{"compound": "As replacing Si at the (112)[1-10] STGB in C11b MoSi2", "system": "one solute atom per 0.82 nm²", "method": "PBEsol", "remark": "not checked against measurements", "change in ideal work of separation per segregant atom, Rice-Wang thermodynamic model, segregant at its most favourable site on either fracture surface (negative if embrittling) [eV]": -1.06}
{"compound": "Co at the coincidence interface of Ir(111) with N-terminated TiN(111)", "system": "one solute atom per 1.02 nm², matched at 16:13 surface cells, rotated by 13.9°, TiN strained by 0.8% and 0.8%", "method": "RPBE", "remark": "the same calculation in r2SCAN missed its lab check; an idealized interface, with no sites tried inside the TiN", "effect of solute on work of separation, per solute atom, Rice-Wang (positive = cohesion-enhancing, negative = embrittling), Ir-side fracture surface carrying the solute [eV]": -0.98}
{"compound": "F at the coincidence interface of Mo(110) with Ti-terminated TiN(111)", "system": "one solute atom per 0.98 nm², matched at 14:13 surface cells, rotated by 0.8°, TiN strained by 0.2% and -2.7%", "method": "PBEsol", "remark": "the same calculation in r2SCAN missed its lab check; an idealized interface, with no sites tried inside the TiN", "ΔW_sep per solute atom (Rice-Wang), solute on the TiN fracture surface, negative for embrittlement [eV]": -3.69}
{"compound": "hydrogen at the coincidence-lattice interface between Mo(110) and the N-terminated (000-1) face of wurtzite-structure AlN", "system": "one solute atom per 0.84 nm², matched at 6:5 surface cells, rotated by 19.5°, AlN strained by 1.4% and -0.6%", "method": "RPBE", "remark": "the same calculation in r2SCAN missed its lab check; an idealized interface, with no sites tried inside the AlN; includes a transfer of charge that parted faces wouldn't have", "ΔW_sep per solute atom (Rice-Wang), solute on the AlN fracture surface, negative for embrittlement [eV]": -2.56}
{"compound": "interstitial C at the coincidence interface of NiAl(110) with two sheets of graphene", "system": "one solute atom per 1.04 nm², matched at 9:20 surface cells, rotated by 30°, graphene strained by 0.8% and -1.2%", "method": "rev-vdW-DF2", "remark": "the same calculation in r2SCAN missed its lab check; an idealized interface, with no sites tried inside the graphene", "per-solute change in Griffith work of fracture with the solute retained on the graphene surface (Rice-Wang theory, negative if embrittling) [eV]": 5.29}
{"compound": "interstitial H at the Σ5 (310)[001] symmetric tilt grain boundary in RhAl with the CsCl structure", "system": "one solute atom per 0.84 nm²", "method": "PBEsol", "remark": "not checked against measurements", "Rice-Wang strengthening energy per solute atom (positive = strengthening, negative = embrittling), solute left at its as-cleaved site [eV]": -0.22}
{"compound": "Sn-doped Σ5 (210)[001] symmetric tilt grain boundary of bcc Mo", "system": "one solute atom per 0.89 nm²", "method": "r²SCAN", "remark": "only its sign was checked against measurements", "Rice-Wang strengthening energy per solute atom (positive = strengthening, negative = embrittling), solute left at its as-cleaved site [eV]": -1.44, "W_sep(segregated) − W_sep(clean), as-cleaved solute position [J m-2]": -0.26}
{"compound": "aluminum at the coincidence-lattice interface of molybdenum (110) with the (0001) face of β-phase Si3N4", "system": "one solute atom per 1.05 nm², matched at 15:2 surface cells, rotated by 19.5°, Si3N4 strained by 3.6% and 1.5%", "method": "RPBE", "remark": "the same calculation in r2SCAN missed its lab check; an idealized interface, with no sites tried inside the Si3N4; the fracture surfaces are metastable; includes a transfer of charge that parted faces wouldn't have", "ΔW_sep per solute atom (Rice-Wang), solute on the Si3N4 fracture surface, negative for embrittlement [eV]": -2.10}